DFT results

We ran r2SCAN+rVV10 on pseudomorphic Rh/Pd(100) (3 monolayers) (remark: the program warned about an electronic state; the slab's magnetism may be an artefact) and found that its surface work function is 5.06 eV, its shortest interfacial bond length to substrate Pd is 2.73 Å, its q_Bader per atom (first layer) is 0.03 e, its absolute Hirshfeld spin moment per atom of the top layer is 0.37 Bohr magnetons and its d-band centre of the outermost atomic layer, referenced to the Fermi energy is -1.68 eV.
When HfCl4 adsorbed on a full inhibitor layer of trimethoxy(phenyl)silane (bound by SiPh(OMe)3 + H* → SiC8H11O2* + CH4O; 2.5 per nm²) on amorphous HfO2 with 6.7 OH per nm² (1.19 nm² cell, gas at 10 Pa) is calculated with transition-state theory on HSE06-D3(BJ)//r2SCAN+rVV10 (remark: not checked against measurements; one patch of a glass that a learned potential made; with estimated vibrations), the log10 of the equilibrium fractional coverage by the intact molecule at 250 °C, ignoring reactions is -4.8.